rev-vdW-DF2 predicts that C8H6N2O2Se4 (P-1) has a hole effective mass m_h* harmonically averaged over directions of 0.475 m_e.